Calculated properties

We ran r2SCAN meta-GGA on Zr2Ni6Si in C2/m and found that its shear modulus is 84 GPa and its Young's modulus is 221 GPa.
We ran r2SCAN meta-GGA on hexagonal BaPd₃Ga₂ in P6/mmm and found that its shear modulus is 43 GPa and its Young's modulus is 114 GPa.